HfN₃Ti₂ [#2], neutral N vacancy (site 2 of 4), 24-site supercell, all Δμ = 0 relative to the elemental phases by HSE (remark: doubtful: it includes the strain energy of another functional's geometry) → defect formation energy 2.76 eV
AlC₄RuTi₆ [#187], neutral antisite Ru on the Ti sublattice (site 1 of 3), 48-site supercell, all Δμ = 0 relative to the elemental phases by PET-OMAD-S (machine-learned potential) → defect formation energy 1.22 eV
Nb₅RhTa₂ [#139], neutral antisite Rh on the Nb sublattice (next to 2 Nb, 2 Rh and 4 Ta), 32-site supercell, all Δμ = 0 relative to the elemental phases by PET-OMat-S (machine-learned potential) → defect formation energy -0.45 eV
Y2ScInO [P4/mmm], neutral Y-on-In antisite, 30-atom cell, from the pure elements by vdW-DF-cx (remark: doubtful: it includes the strain energy of another functional's geometry) → defect formation energy 2.61 eV
Ge₂Si [#8], neutral Ge vacancy (site 4 of 8), 72-atom cell, Ge-rich growth conditions by HSE (remark: doubtful: it includes the strain energy of another functional's geometry) → defect formation energy 3.33 eV
Co₁₄IrPt [#123], neutral Co vacancy (site 2 of 5), 32-site supercell, all Δμ = 0 relative to the elemental phases by r²SCAN (remark: doubtful: it includes the strain energy of another functional's geometry) → defect formation energy 1.66 eV
Pt5NiAl9 [P3m1], neutral Ni-on-Al antisite (site 3 of 9), 45-atom cell, from the pure elements by r2SCAN+rVV10 → defect formation energy 2.08 eV
BaP₂Pd₄Sn [#123], neutral antisite P on the Pd sublattice, 32-site supercell, all Δμ = 0 relative to the elemental phases by HSE (remark: doubtful: it includes the strain energy of another functional's geometry) → defect formation energy 0.83 eV